Calculated properties

ZrTi2Ru3 [P4/mmm], (110) surface, 6.6 Å film; GAM; WF 4.2 eV
MgAg6Bi [P-6m2], neutral Ag vacancy (site 1 of 2), 24-atom cell, from the pure elements; vdW-DF-cx (remark: doubtful: it includes the strain energy of another functional's geometry); E_form 0.7 eV
Ag2HgSnS3Te [Cm], (010) surface, 8.2 Å film; DFT (r2SCAN); surface energy 0.3 J m⁻²
Pb5S3SeTe [Imm2], (1 0 0) facet, 8.5 Å film; DFT (r2SCAN); electron affinity (EA) 3.5 eV
Rh6Al2B [Fm-3m], (1 1 1) facet, 4.5 Å film; optB88-vdW (remark: doubtful: it includes the strain energy of another functional's geometry); surface energy 2.2 J m⁻²
pyrochlore Sc2Mn2O7; r2SCANh; calculated maximum bandgap in the neighbourhood of the Fermi energy 2.836 eV; calculated electronic gap between occupied and empty levels 2.836 eV; largest local spin magnetic moment μ_spin 2.730 μ_B
SrPb2Te3 [C2/m]; DD-r2SCANH; calculated maximum bandgap in the neighbourhood of the Fermi energy 1.940 eV; calculated electronic gap between occupied and empty levels 1.940 eV
Tl2LiAgIBrCl2 [Pmm2]; vdW-DF-C09 (remark: doubtful: the cell and its end members may not have kept one structure); ΔH_mix relative to Tl2LiAgBr2Cl2 (Pmm2) and Tl2LiAgI2Cl2 (Pmm2) -4.866 meV atom⁻¹
Cd4S3Se [P-4m2], neutral Cd vacancy (next to 2 S and 2 Se), 32-atom cell; TASK (remark: doubtful: the moment doesn't fit the electron count, so bands are partly filled on this k-mesh); M_tot per cell 0.768 μ_B; largest local spin magnetic moment μ_spin 0.193 μ_B
TaWMo2Se8 [Cm], Nb-on-Mo substitution (site 1 of 2), 1 in 4; HSE06+D3(BJ) (remark: doubtful: the cells may differ in a second way, such as a distortion that only some of them made, so their differences needn't come from the stated change); substitution energy E_sub -0.6 eV
Ta2Mo [P4/nmm], W-on-Mo substitution, 1 in 8; DFT (PBEsol); substitution energy E_sub 0.1 eV
InGa5Sb6 [R3], neutral Sb self-interstitial, 24-atom cell; hybrid DFT (HSE06); calculated maximum bandgap in the neighbourhood of the Fermi energy 0.231 eV; calculated electronic gap between occupied and empty levels 0.000 eV
Ca2La3Sn3 [P6_3/mcm], neutral Sn vacancy, 32-atom cell, from the pure elements; DFT (PBEsol); E_form 2.9 eV
CsZnAs [C2/m], (0 1 0) facet, 4.2 Å film; LDA+U; electron affinity (EA) 3.0 eV
Pb12S10TeSe [C2/m]; hybrid DFT (HSE06); calculated VBM–CBM gap 0.9 eV
NaCl-type GaSb; SevenNet-0 (machine-learned potential); atomic volume 24 Å³/atom
WRh3 [P6_3/mmc], Ga-on-W substitution, 16.7% Ga; TASK; electronic density of states near the Fermi level (within about 0.4 eV) 0.671 states/eV per atom
Mg2Ag2In [P4/mbm], (1 0 0) facet, 3.8 Å film; HISS; calculated VBM–CBM gap 0.0 eV
CsRbCuAuCl6 [I-4m2]; PBEsol+D3(BJ); atomic volume 25 Å³/atom
SnS [Cmc2_1], two-dimensional crystal, 1 layer; hybrid DFT (HSE06) (remark: doubtful: it includes the strain energy of another functional's geometry); formation enthalpy -0.4 eV/atom
AlIn3Ga2Te6 [Cm]; DFT (LDA); formation enthalpy -0.3 eV/atom
Cr4AlTe8 [F-43m], (0 0 1) facet, 11.1 Å film; DFT (r2SCAN); WF 5.2 eV
In4GaAs5 [I-4m2], neutral Ga-on-In antisite (site 1 of 2), 30-atom cell; DFT (r2SCAN); average outward breathing displacement of the defect's nearest neighbours -0.144 Å; displacement d_max of the most displaced host atom 0.145 Å
Mg2AgAlS4 [I-42m], (1 0 0) facet, 14.2 Å film; vdW-DF3-opt2; electron affinity (EA) 5.0 eV
La3Co3Sb [P6_3/m], (0001) facet, 4.2 Å film; DFT (PBEsol); WF 2.8 eV
Zr3Au [P4/mmm]; DFT (LDA); electronic density of states near the Fermi level (within about 0.2 eV) 0.773 states/eV per atom
Sn2GeSi3N8 [C2/m], Al substituting for Si (6-fold site), 1 in 6; DFT (PBEsol) (remark: doubtful: the moment doesn't fit the electron count, so bands are partly filled on this k-mesh); M_tot per cell 0.636 μ_B; largest local spin magnetic moment μ_spin 0.089 μ_B
Rh4As4TeSe3 [R3]; hybrid DFT (HSE06); isotropic shear modulus μ (Hill approximation) 94.34 GPa; aggregate Young's modulus Y (VRH) 232.8 GPa; ΔH_mix relative to RhAsTe (P213) and RhAsSe (P213) 20.20 meV atom⁻¹; Poisson's ratio (Voigt–Reuss–Hill average) 0.234; polycrystalline longitudinal sound velocity 5.723 km/s; polycrystalline shear wave velocity 3.372 km/s
Mg4Pd2GaAl [P-6m2], (11-20) facet, 6.6 Å film; DFT (PBEsol); electronic density of states near the Fermi level (within about 0.2 eV) 0.436 states/eV per atom
Ca2AgAu3Si2S8 [P2]; PET-OMAD-S (machine-learned potential) (remark: doubtful: the cell and its end members may not have kept one structure); ΔH_mix relative to CaAu2SiS4 (I222) and CaAg2SiS4 (I222) 7.456 meV atom⁻¹
ZrTi2Ir [Ama2]; DFT (r2SCAN); calculated VBM–CBM gap 0.0 eV
HfPdNiAl [P63mc]; r2SCAN+rVV10; electronic density of states near the Fermi level (within about 0.4 eV) 0.501 states/eV per atom